DFT results

rutile TiO₂, tantalum-on-titanium substitution, charge 0, spin 1/2, about C2v symmetry, nucleus: Ti with 6 O at 1.93 to 2.00 Å, 3.56 Å from the atom with the most spin, mean of 2 alike / HSE06 (remark: not checked against measurements; the defect's images may have set the spin's place) / quadrupole coupling constant eQV_zz/h for titanium-47: -14.5 MHz / η_Q: 0.31
MgO (space group Fm-3m), N on O's site next to Ti on Mg's site, charge -1, spin 1, about C2 symmetry, nucleus: Ti with 1 N at 2.08 Å and 5 O at 2.19 to 2.20 Å, part of the defect and with the most spin / r2SCAN on HSE06 geometries (remark: not checked against measurements) / quadrupole coupling constant eQV_zz/h for titanium-47: 33.1 MHz
4H-SiC (space group P6₃mc), gallium-on-silicon substitution paired with a titanium-on-silicon substitution, 4H polytype, charge 0, spin 1/2, on the hexagonal site of Si and the quasi-cubic site of Si, about Cs symmetry, nucleus: Ti with 4 C at 1.97 to 2.01 Å, part of the defect, 3.7 Å from the atom with the most spin / r2SCAN on HSE06 geometries (remark: not checked against measurements; probably depends on the cell's size) / quadrupole coupling constant eQV_zz/h for titanium-47: 14.9 MHz
AlN, titanium-on-aluminum substitution paired with the hydrogen interstitial, charge +1, spin 1/2, about Cs symmetry, nucleus: Ti with 4 N at 1.94 to 2.14 Å, part of the defect and with the most spin / HSE06 (remark: not checked against measurements; this charge is never the stable one) / quadrupole coupling constant eQV_zz/h for titanium-47: -32.5 MHz / η_Q: 0.22